Simulation summary

1. Ti4RuOs3 in #166: r2SCAN density 12.29 g/cm³, energy above competing phases 1 meV/atom, cohesive energy 6.99 eV/atom, states at Fermi level 0.18 per eV per atom